First-principles data

crystal  space group  system  functional  remark  result
Al7BN8  Cm  Ce substituting for Al (CeAl), ordered-alloy cell, site 4b, N coordination number 4, mean interatomic distance to these N atoms 1.90 Å  DD-RSH-CAM  not checked against measurements  ZPL position for hole capture by a center of charge 0 3.27 eV; lattice relaxation energy for hole capture by the 0 charge state 1.26 eV; average phonon energy for hole capture in charge state 0 72 meV; classical activation barrier to radiationless hole capture at a centre of charge 0 0.80 eV; vertical emission energy for radiative hole capture by the 0 state 2.01 eV; emission linewidth at 300 K for hole capture by the 0 charge state 0.76 eV
MgZn3Se4  P-43m  Co interstitial (Co_i), ordered alloy  DD-RSH-CAM  a lower state may be missing; this method missed its lab check on levels  ZPL position for hole capture by a center of charge +1 2.00 eV; lattice relaxation energy for hole capture by the +1 charge state 0.63 eV; vertical emission energy for radiative hole capture by the +1 state 1.37 eV; emission linewidth at 300 K for hole capture by the +1 charge state 0.43 eV
wurtzite cadmium(II) sulfide  P6_3mc  Pt substituting for Cd (PtCd)  r²SCAN+rVV10 with HSE06 band edges  -  ZPL of the conduction-band-to-defect transition (initial charge state +1) 1.34 eV; reorganisation energy λ for electron capture by a centre of charge +1 0.36 eV; mean energy of the phonons coupled to electron capture by a center of charge +1 27 meV; lower bound to the Huang-Rhys S factor for electron capture at a centre in charge state +1 13.2; classical ΔE_b for nonradiative electron capture at charge +1 0.68 eV; emission linewidth at 300 K for electron capture by the +1 charge state 0.34 eV
InAl3As4  P-43m  vanadium substituting for In, ordered alloy  HSE  this method missed its lab check on levels  ZPL position for hole capture by a center of charge -1 1.51 eV; lattice relaxation energy for hole capture by the -1 charge state 0.19 eV; average phonon energy for hole capture in charge state -1 31 meV; lower bound to the Huang-Rhys S factor for hole capture at a centre in charge state -1 6.0; classical activation barrier to radiationless hole capture at a centre of charge -1 2.37 eV; vertical emission energy for radiative hole capture by the -1 state 1.32 eV
InAlP2  P-4m2  Ti substituting for Al (TiAl)  r²SCAN with HSE06 band edges  this method missed its lab check on levels  ZPL of the conduction-band-to-defect transition (initial charge state +1) 1.28 eV; reorganisation energy λ for electron capture by a centre of charge +1 0.18 eV; mean energy of the phonons coupled to electron capture by a center of charge +1 41 meV; lower bound to the Huang-Rhys S factor for electron capture at a centre in charge state +1 4.4; classical ΔE_b for nonradiative electron capture at charge +1 1.64 eV; emission linewidth at 300 K for electron capture by the +1 charge state 0.25 eV
MgZn7Se8  F-43m  W substituting for Zn (WZn), ordered-alloy cell, site 4b, Se coordination number 4, mean interatomic distance to these Se atoms 2.47 Å  DD-RSH-CAM  -  ZPL of the conduction-band-to-defect transition (initial charge state +2) 1.70 eV; reorganisation energy λ for electron capture by a centre of charge +2 0.40 eV; mean energy of the phonons coupled to electron capture by a center of charge +2 23 meV; lower bound to the Huang-Rhys S factor for electron capture at a centre in charge state +2 17.2; classical ΔE_b for nonradiative electron capture at charge +2 1.07 eV; PL band maximum ħω_max for radiative capture of a CBM electron in charge state +2 1.30 eV
orthorhombic antimony(III) sulfide  -  Pd substituting for Sb (PdSb), Wyckoff 4c, CN = 5 (S), d_avg = 2.70 Å  r²SCAN+rVV10 with HSE06 band edges  -  ZPL position for hole capture by a center of charge -3 0.97 eV; lattice relaxation energy for hole capture by the -3 charge state 0.45 eV; classical activation barrier to radiationless hole capture at a centre of charge -3 0.15 eV
MgZnO2  Pmc2_1  Li substituting for Zn (LiZn), ordered alloy  DD-RSH-CAM  this method missed its lab check on levels  ZPL of the conduction-band-to-defect transition (initial charge state 0) 3.37 eV; reorganisation energy λ for electron capture by a centre of charge 0 1.43 eV; mean energy of the phonons coupled to electron capture by a center of charge 0 52 meV; lower bound to the Huang-Rhys S factor for electron capture at a centre in charge state 0 27.8; classical ΔE_b for nonradiative electron capture at charge 0 0.65 eV; PL band maximum ħω_max for radiative capture of a CBM electron in charge state 0 1.94 eV
B-niobia  C2/c  Rh substituting for Nb (RhNb)  DD-RSH-CAM  -  ZPL position for hole capture by a center of charge -2 2.42 eV; lattice relaxation energy for hole capture by the -2 charge state 1.02 eV; average phonon energy for hole capture in charge state -2 70 meV; lower bound to the Huang-Rhys S factor for hole capture at a centre in charge state -2 14.6; classical activation barrier to radiationless hole capture at a centre of charge -2 0.48 eV; vertical emission energy for radiative hole capture by the -2 state 1.40 eV
Dy$_2$O$_3$ (dysprosia)  Ia$\bar{3}$  dysprosium-site iron, 8a site, CN = 6 (O), d$_{avg}$ = 2.28 Å  HSE  this method missed its lab check on levels  ZPL position for hole capture by a center of charge -1 3.43 eV; lattice relaxation energy for hole capture by the -1 charge state 1.18 eV; average phonon energy for hole capture in charge state -1 56 meV; lower bound to the Huang-Rhys S factor for hole capture at a centre in charge state -1 21.0; classical activation barrier to radiationless hole capture at a centre of charge -1 1.07 eV; vertical emission energy for radiative hole capture by the -1 state 2.25 eV
cubic BAs  F-43m  interstitial Au  DD-RSH-CAM  a lower state may be missing; a charge may not be stable; this method missed its lab check on levels  ZPL position for hole capture by a center of charge 0 1.35 eV
YAG (Y3Al5O12)  Ia-3d  K on Al's site, on the 16a site with 6 O neighbours at a mean 1.92 Å  DD-RSH-CAM  a lower state may be missing  ZPL of the conduction-band-to-defect transition (initial charge state -1) 5.26 eV; reorganisation energy λ for electron capture by a centre of charge -1 1.43 eV; mean energy of the phonons coupled to electron capture by a center of charge -1 67 meV; lower bound to the Huang-Rhys S factor for electron capture at a centre in charge state -1 21.2; classical ΔE_b for nonradiative electron capture at charge -1 2.58 eV; PL band maximum ħω_max for radiative capture of a CBM electron in charge state -1 3.84 eV
Zn4SeS3  P-43m  interstitial Ar, an ordered alloy  r²SCAN with HSE06 band edges  the carriers may be the host's own; a lower state may be missing  ZPL of the conduction-band-to-defect transition (initial charge state +2) 1.92 eV; reorganisation energy λ for electron capture by a centre of charge +2 1.67 eV; mean energy of the phonons coupled to electron capture by a center of charge +2 27 meV; lower bound to the Huang-Rhys S factor for electron capture at a centre in charge state +2 62.8; classical ΔE_b for nonradiative electron capture at charge +2 0.01 eV
clausthalite (lead(II) selenide)  -  Mo interstitial (Mo_i)  HSE  a lower state may be missing; a charge may not be stable; this method missed its lab check on levels  ZPL position for hole capture by a center of charge +2 0.44 eV; lattice relaxation energy for hole capture by the +2 charge state 0.28 eV; average phonon energy for hole capture in charge state +2 11 meV; lower bound to the Huang-Rhys S factor for hole capture at a centre in charge state +2 25.1; classical activation barrier to radiationless hole capture at a centre of charge +2 0.02 eV
Ga7AlAs8  F-43m  Pd substituting for Al (PdAl), ordered alloy  HSE  -  ZPL of the conduction-band-to-defect transition (initial charge state 0) 0.88 eV; reorganisation energy λ for electron capture by a centre of charge 0 0.10 eV; mean energy of the phonons coupled to electron capture by a center of charge 0 24 meV; lower bound to the Huang-Rhys S factor for electron capture at a centre in charge state 0 4.2; classical ΔE_b for nonradiative electron capture at charge 0 1.47 eV; PL band maximum ħω_max for radiative capture of a CBM electron in charge state 0 0.77 eV
rhombohedral barium titanium oxide  R3m  Pd substituting for Ba (PdBa)  r²SCAN with HSE06 band edges  a charge may not be stable  ZPL of the conduction-band-to-defect transition (initial charge state +1) 2.58 eV; reorganisation energy λ for electron capture by a centre of charge +1 0.89 eV; mean energy of the phonons coupled to electron capture by a center of charge +1 62 meV; lower bound to the Huang-Rhys S factor for electron capture at a centre in charge state +1 14.4; classical ΔE_b for nonradiative electron capture at charge +1 0.81 eV; emission linewidth at 300 K for electron capture by the +1 charge state 0.60 eV
alpha-calcium fluoride  -  K substituting for Ca (KCa)  DD-RSH-CAM  this method missed its lab check on levels  ZPL of the conduction-band-to-defect transition (initial charge state 0) 9.62 eV; reorganisation energy λ for electron capture by a centre of charge 0 3.46 eV; mean energy of the phonons coupled to electron capture by a center of charge 0 63 meV; lower bound to the Huang-Rhys S factor for electron capture at a centre in charge state 0 55.2; classical ΔE_b for nonradiative electron capture at charge 0 2.74 eV; PL band maximum ħω_max for radiative capture of a CBM electron in charge state 0 6.16 eV
GaAlSb2  P-4m2  H substituting for Sb (HSb), ordered alloy  r²SCAN+rVV10 with HSE06 band edges  -  ZPL of the conduction-band-to-defect transition (initial charge state -1) 0.56 eV; reorganisation energy λ for electron capture by a centre of charge -1 0.35 eV
zinc-blende ZnSe  F-43m  Nb on Zn's site  DD-RSH-CAM  -  ZPL of the conduction-band-to-defect transition (initial charge state +2) 2.48 eV; reorganisation energy λ for electron capture by a centre of charge +2 0.33 eV; mean energy of the phonons coupled to electron capture by a center of charge +2 26 meV; lower bound to the Huang-Rhys S factor for electron capture at a centre in charge state +2 12.8; classical ΔE_b for nonradiative electron capture at charge +2 3.50 eV; PL band maximum ħω_max for radiative capture of a CBM electron in charge state +2 2.15 eV
normal spinel magnesium aluminum oxide  -  Ca substituting for Al (CaAl)  HSE  a lower state may be missing; not checked against measurements  ZPL of the conduction-band-to-defect transition (initial charge state 0) 6.37 eV; reorganisation energy λ for electron capture by a centre of charge 0 1.11 eV; mean energy of the phonons coupled to electron capture by a center of charge 0 75 meV; lower bound to the Huang-Rhys S factor for electron capture at a centre in charge state 0 14.7; classical ΔE_b for nonradiative electron capture at charge 0 6.24 eV; PL band maximum ħω_max for radiative capture of a CBM electron in charge state 0 5.26 eV
Ge4SeS3  P-1  Mo substituting for Ge (MoGe), atomically ordered alloy, substitution at the 2i Wyckoff site, 3 neighbouring S atoms, average site–S distance 2.44 Å  HSE  -  ZPL of the conduction-band-to-defect transition (initial charge state +1) 0.86 eV; reorganisation energy λ for electron capture by a centre of charge +1 0.23 eV; mean energy of the phonons coupled to electron capture by a center of charge +1 26 meV; lower bound to the Huang-Rhys S factor for electron capture at a centre in charge state +1 8.9; classical ΔE_b for nonradiative electron capture at charge +1 0.42 eV; PL band maximum ħω_max for radiative capture of a CBM electron in charge state +1 0.63 eV
HZO (HfZrO4)  P2_1  Mn substituting for Zr (MnZr), ordered alloy  HSE  this method missed its lab check on levels  ZPL of the conduction-band-to-defect transition (initial charge state -1) 3.04 eV; reorganisation energy λ for electron capture by a centre of charge -1 1.56 eV; mean energy of the phonons coupled to electron capture by a center of charge -1 68 meV; lower bound to the Huang-Rhys S factor for electron capture at a centre in charge state -1 23.1; classical ΔE_b for nonradiative electron capture at charge -1 0.35 eV; PL band maximum ħω_max for radiative capture of a CBM electron in charge state -1 1.47 eV
wurtzite beryllia  P6_3mc  Pt interstitial (Pt_i)  HSE  a lower state may be missing; this method missed its lab check on levels  ZPL of the conduction-band-to-defect transition (initial charge state +1) 6.07 eV; reorganisation energy λ for electron capture by a centre of charge +1 1.18 eV; mean energy of the phonons coupled to electron capture by a center of charge +1 102 meV; lower bound to the Huang-Rhys S factor for electron capture at a centre in charge state +1 11.6; classical ΔE_b for nonradiative electron capture at charge +1 5.09 eV; PL band maximum ħω_max for radiative capture of a CBM electron in charge state +1 4.90 eV
ScAl7N8  Cm  Pd interstitial (Pd_i), ordered alloy  DD-RSH-CAM  a lower state may be missing; not converged with the cell's size; this method missed its lab check on levels  ZPL of the conduction-band-to-defect transition (initial charge state +1) 3.72 eV; reorganisation energy λ for electron capture by a centre of charge +1 0.87 eV; mean energy of the phonons coupled to electron capture by a center of charge +1 71 meV; classical ΔE_b for nonradiative electron capture at charge +1 2.33 eV; PL band maximum ħω_max for radiative capture of a CBM electron in charge state +1 2.85 eV; emission linewidth at 300 K for electron capture by the +1 charge state 0.62 eV
luzonite Ga3AlAs4  P-43m  Cr interstitial (Cr_i), ordered alloy  DD-RSH-CAM  a lower state may be missing; a less sure level; a charge may not be stable; this method missed its lab check on levels  ZPL of the conduction-band-to-defect transition (initial charge state +2) 1.69 eV; reorganisation energy λ for electron capture by a centre of charge +2 0.27 eV; PL band maximum ħω_max for radiative capture of a CBM electron in charge state +2 1.42 eV; emission linewidth at 300 K for electron capture by the +2 charge state 0.29 eV
Al4Sb3As  P-43m  Ba substituting for Al (BaAl), ordered alloy  HSE  not checked against measurements  ZPL of the conduction-band-to-defect transition (initial charge state 0) 0.89 eV; reorganisation energy λ for electron capture by a centre of charge 0 0.17 eV; mean energy of the phonons coupled to electron capture by a center of charge 0 22 meV; classical ΔE_b for nonradiative electron capture at charge 0 0.75 eV; PL band maximum ħω_max for radiative capture of a CBM electron in charge state 0 0.72 eV; emission linewidth at 300 K for electron capture by the 0 charge state 0.23 eV
Al8SbAs7  F-43m  Ru interstitial (Ru_i), ordered alloy  HSE  a lower state may be missing; this method missed its lab check on levels  ZPL of the conduction-band-to-defect transition (initial charge state +1) 0.85 eV; reorganisation energy λ for electron capture by a centre of charge +1 0.15 eV; mean energy of the phonons coupled to electron capture by a center of charge +1 35 meV; lower bound to the Huang-Rhys S factor for electron capture at a centre in charge state +1 4.3; classical ΔE_b for nonradiative electron capture at charge +1 0.83 eV; PL band maximum ħω_max for radiative capture of a CBM electron in charge state +1 0.70 eV
rhombohedral LaAlO3  R-3c  Gd on Al's site  HSE  -  ZPL of the conduction-band-to-defect transition (initial charge state +1) 5.07 eV; reorganisation energy λ for electron capture by a centre of charge +1 1.40 eV; mean energy of the phonons coupled to electron capture by a center of charge +1 62 meV; lower bound to the Huang-Rhys S factor for electron capture at a centre in charge state +1 22.4; classical ΔE_b for nonradiative electron capture at charge +1 2.40 eV; PL band maximum ħω_max for radiative capture of a CBM electron in charge state +1 3.67 eV
aluminum antimonide (AlSb)  F-43m  Rh substituting for Al (RhAl)  HSE  -  ZPL of the conduction-band-to-defect transition (initial charge state 0) 0.96 eV
2H-molybdenum diselenide  P6_3/mmc  Mn substituting for Mo (MnMo)  r²SCAN+rVV10 with HSE06 band edges  this method missed its lab check on levels  ZPL position for hole capture by a center of charge -1 0.85 eV; lattice relaxation energy for hole capture by the -1 charge state 0.04 eV; emission linewidth at 300 K for hole capture by the -1 charge state 0.11 eV
2H-molybdenum ditelluride  -  Br substituting for Te (BrTe)  r²SCAN+rVV10 with HSE06 band edges  this method missed its lab check on levels  ZPL position for hole capture by a center of charge 0 1.00 eV; lattice relaxation energy for hole capture by the 0 charge state 0.12 eV; average phonon energy for hole capture in charge state 0 22 meV; lower bound to the Huang-Rhys S factor for hole capture at a centre in charge state 0 5.4; classical activation barrier to radiationless hole capture at a centre of charge 0 1.70 eV; emission linewidth at 300 K for hole capture by the 0 charge state 0.19 eV
MgZnSe2  P-4m2  interstitial Mn, an ordered alloy  HSE  a lower state may be missing; this method missed its lab check on levels  ZPL position for hole capture by a center of charge +1 2.15 eV; lattice relaxation energy for hole capture by the +1 charge state 0.99 eV; average phonon energy for hole capture in charge state +1 21 meV; lower bound to the Huang-Rhys S factor for hole capture at a centre in charge state +1 47.6; classical activation barrier to radiationless hole capture at a centre of charge +1 0.34 eV; vertical emission energy for radiative hole capture by the +1 state 1.16 eV